Calculated properties

Compound & Space group & Functional & Density of states effective mass for electrons [m_0] & Effective density of states for electrons at T = 300 K [cm⁻³] & Energy of the next same-spin conduction band above the lowest conduction band [eV] & Effective hole mass [m_0] & DOS effective mass m*$_{DOS}$ (holes) [m_0] & Effective density of states for holes at T = 300 K [cm⁻³] \\
\hline
Ba4Mn2O7 & Cmce & r²SCAN+U & 4.4 & 2.3e+20 & 0.00 & 3.7 & 6.9 & 4.5e+20 \\